First-principles data

Bi<sub>3</sub>InMo<sub>2</sub>O<sub>12</sub> (100) (space group C2/c), terminated by O over O and Mo
functional: r²SCAN
E<sub>surf</sub>: 0.51 J/m²

zinc-blende Ge<sub>0.5</sub>Si<sub>0.5</sub> (space group F-43m), cobalt dopant on a germanium site, in the growth regime where the defect forms most readily
functional: r²SCAN with HSE06 band edges
energy of formation for net charge +1 with the electron chemical potential at the VBM: 2.80 eV
energy of formation for net charge 0 with the electron chemical potential at the VBM: 2.83 eV
energy of formation for net charge -1 with the electron chemical potential at the VBM: 3.28 eV
energy of formation for net charge -2 with the electron chemical potential at the VBM: 4.32 eV
energy of formation for net charge -3 with the electron chemical potential at the VBM: 5.90 eV

Rb2WCl6 (space group C2/m), (20-1) surface, ending in RbCl3 over W
functional: r²SCAN+U+rVV10
E<sub>surf</sub>: 0.17 J/m²

Nd<sub>2</sub>TeS<sub>2</sub> (0001) (space group P-3m1), terminated by S over Nd, from the bulk band edges
functional: HSE
remark: 4f levels left out
conduction band minimum below the vacuum level: 3.79 eV

LiNbO3-type magnesium metastannate, oxygen-site vacancy
functional: DD-RSH-CAM
remark: further charges may be stable
(+1/+2) double donor level above the valence band: 3.70 eV
(+1/+2) double donor level below the conduction band: 1.86 eV
(0/+1) donor level above the valence band: 3.95 eV
(0/+1) donor level below the conduction band: 1.61 eV

o'-phosphorus pentoxide, carbon dopant on an oxygen site, on the 8d position, fractional coordinates 0.13, 0.0, 0.29
functional: DD-RSH-CAM
(-2/-1) double acceptor level above the valence band: 6.92 eV
(-2/-1) double acceptor level below the conduction band: 3.30 eV

InGaS3 (space group Cmc21), In vacancy, in the growth that favours it most
functional: r²SCAN+rVV10 with HSE06 band edges
remark: further charges may be stable
formation energy (E<sub>F</sub> = E<sub>g</sub>/2): 2.28 eV

PuIr2Si2 (space group P4/nmm), (001) surface, ending in Si over 2 Ir
functional: r²SCAN
WF: 4.86 eV